Calculated properties

Within DD-r2SCANH with spin-orbit coupling, HfN2Zn in P3m1 is found to have a DD-r²SCANH Eg(min. direct) − Eg(fundamental) of 0.32 eV.

Within r²SCAN, IrSi3Th in I4mm is found to have a magnetic moment of 0.00 Bohr magnetons per atom.

PtSbTe in P213 was studied in r²SCAN, where its shear modulus of elasticity equals 44 GPa and its tensile modulus equals 114 GPa.

CdNa2O4Si in I-42m was studied in HSE06, where its calculated smallest direct band-gap energy Eg,dir equals 4.50 eV and its calculated fundamental gap including spin–orbit effects equals 3.72 eV.